With transition-state theory on rev-vdW-DF2//r²SCAN+rVV10, we obtain for the reaction O-H* + Si2Cl6 → O-Si(SiCl3)Cl2* + HCl on amorphous SiO2 with a methylated surface, used as a model of SiOCH, having 2.8 Si-CH3 and 1.4 OH per square nanometer (1.45 nm² supercell, gas pressure 10 Pa) (remark: this method missed its lab check on sticking probabilities; one patch of a glass that a learned potential made; the slab may have a lower form) a log10 of the net rate per site in s⁻¹, ignoring competing reactions (150 °C) of -6.3, a log10 of the net rate per site in s⁻¹, ignoring competing reactions (250 °C) of -5.5, a log10 of the net rate per site in s⁻¹, ignoring competing reactions (350 °C) of -4.9 and a log10 of the net rate per site in s⁻¹, ignoring competing reactions (450 °C) of -4.5.
With transition-state theory on rev-vdW-DF2//r²SCAN+rVV10, we obtain for the reaction Ru(chd)(CO)3 → RuC9H8O3(NH2)* (in which the surface's Si-N bond parts, with what it took from the surface in brackets; Ru(chd)(CO)3 = tricarbonyl(1,3-cyclohexadiene)ruthenium) at a full inhibitor layer of acetylacetone (enol) (bound by Hacac + NH2* → C5H7O2* + NH3; 3.4 per nm²) on amorphous Si3N4 with 4.3 NH2 and 4.3 NH per nm² (1.16 nm² cell, gas at 10 Pa) (remark: not checked against measurements; from a constrained structure, not a true saddle; its edge-sharing tetrahedra may be unusually reactive; one patch of a glass that a learned potential made; the final products' energy is unknown; the slab has a lower form; with estimated vibrations) a log10 of the net rate per site in s⁻¹, ignoring competing reactions (150 °C) of -51.0, a log10 of the net rate per site in s⁻¹, ignoring competing reactions (250 °C) of -41.8 and a log10 of the net rate per site in s⁻¹, ignoring competing reactions (350 °C) of -35.5.
With transition-state theory on optB88-vdW//r²SCAN+rVV10, we obtain for the reaction Hf(NEtMe)4 → C12H31HfN4* + H* (by C-H scission; Hf(NEtMe)4 = tetrakis(ethylmethylamido)hafnium) at a full inhibitor layer of acetic acid (bound by AcOH → C2H3O2* + ½ H2; 7.4 per nm²) on bare W(110) (1.48 nm² cell, gas at 10 Pa) (remark: not checked against measurements; from a constrained structure, not a true saddle; the final products' energy is unknown; the inhibitors move aside, over an unknown barrier; with estimated vibrations) a log10 of the net rate per site in s⁻¹, ignoring competing reactions (150 °C) of -42.8, a log10 of the net rate per site in s⁻¹, ignoring competing reactions (250 °C) of -36.0 and a log10 of the net rate per site in s⁻¹, ignoring competing reactions (350 °C) of -31.4.
With transition-state theory on r²SCAN+rVV10, we obtain for the reaction [C2H2N3]* + Ru(tmm)(CO)3 → [C2H2N3]Ru(tmm)(CO)2* + CO (Ru(tmm)(CO)3 = tricarbonyl(trimethylenemethane)ruthenium) at a full inhibitor layer of 1,2,4-triazole (bound by triazole → C2H2N3* + ½ H2; 5.6 per nm²) on bare TiN(100) (1.78 nm² cell, gas at 10 Pa) (remark: not checked against measurements; its electronic state is in doubt; with estimated vibrations) a log10 of the net rate per site in s⁻¹, ignoring competing reactions (150 °C) of -10.3, a log10 of the net rate per site in s⁻¹, ignoring competing reactions (250 °C) of -8.8 and a log10 of the net rate per site in s⁻¹, ignoring competing reactions (350 °C) of -7.7.
With transition-state theory on ωB97M-V//r²SCAN+rVV10, we obtain for the reaction [C4H9N]H* + Hf(NMe2)4 → [C4H9N]Hf(NMe2)3* + HNMe2 (Hf(NMe2)4 = tetrakis(dimethylamido)hafnium) at a full inhibitor layer of butylamine (bound by BuNH2 + OH* → C4H10N* + H2O; 4.2 per nm²) on amorphous HfO2 surface with an OH density of 6.7 nm⁻² (1.19 nm² supercell, gas pressure 10 Pa) (remark: not checked against measurements; one patch of a glass that a learned potential made; with estimated vibrations) a log10 of the net rate per site in s⁻¹, ignoring competing reactions (150 °C) of -26.1, a log10 of the net rate per site in s⁻¹, ignoring competing reactions (250 °C) of -22.6 and a log10 of the net rate per site in s⁻¹, ignoring competing reactions (350 °C) of -20.2.
Calculations on the reaction HfCpCl3 → Hf(C5H5)Cl2* + Cl* (with one of the surface's OH pulled off it and onto the Hf in the product's settled form; HfCpCl3 = trichloro(cyclopentadienyl)hafnium) on amorphous Al2O3 surface with an OH density of 7.2 nm⁻² (1.11 nm² supercell, gas pressure 10 Pa) with transition-state theory on optB88-vdW//r²SCAN+rVV10 (remark: r2SCAN+rVV10 missed its lab check on sticking probabilities; includes a surface proton's move; one patch of a glass that a learned potential made; other bonds change too; the product can fall back, so it assumes a further step that takes 1 s; the saddle may be that of another motion; the slab has a lower form) yield a log10 of the net rate per site in s⁻¹, ignoring competing reactions (150 °C) of -5.1, a log10 of the net rate per site in s⁻¹, ignoring competing reactions (250 °C) of -4.1, a log10 of the net rate per site in s⁻¹, ignoring competing reactions (350 °C) of -4.6 and a log10 of the net rate per site in s⁻¹, ignoring competing reactions (450 °C) of -6.0.
Calculations on the reaction [C4H10O3P]* + HfI4 → I* + [C4H10O3P]HfI3* at a full inhibitor layer of butylphosphonic acid (bound by BuPO3H2 → PC4H10O3* + ½ H2; 5.7 per nm²), less one molecule per cell, on bare Ru(0001) surface (1.57 nm² supercell, gas pressure 10 Pa) with transition-state theory on r²SCAN+rVV10 (remark: not checked against measurements; a chelated product may be lower; from a constrained structure, not a true saddle; includes a rearrangement of the surface; the reference layer relaxed to a lower form; the top may be a constrained point on the way into the layer; with estimated vibrations) yield a log10 of the net rate per site in s⁻¹, ignoring competing reactions (150 °C) of -12.9, a log10 of the net rate per site in s⁻¹, ignoring competing reactions (250 °C) of -10.6 and a log10 of the net rate per site in s⁻¹, ignoring competing reactions (350 °C) of -9.0.
With transition-state theory on r²SCAN+rVV10, we obtain for the reaction RuCpEt(CO)2 → C9H9O2Ru* + H* (by C-H scission; RuCpEt(CO)2 = dicarbonyl(cyclopentadienyl)(ethyl)ruthenium) on bare Cu(111) (0.88 nm² cell, gas at 10 Pa) (remark: this method missed its lab check on sticking probabilities; a lower path may exist; assumes that the H is carried off; with estimated vibrations) a log10 of the net rate per site in s⁻¹, ignoring competing reactions (150 °C) of -5.2, a log10 of the net rate per site in s⁻¹, ignoring competing reactions (250 °C) of -4.6, a log10 of the net rate per site in s⁻¹, ignoring competing reactions (350 °C) of -4.1 and a log10 of the net rate per site in s⁻¹, ignoring competing reactions (450 °C) of -3.8.